Computed values

- ThNi4Al (Cmmm), (100) surface, no spin: r²SCAN surface energy 1.9 J/m²
- CuBeAlSi2S7 (P31): r²SCAN strain at the best simple match to GaAs(111) that keeps its symmetry 2.2 %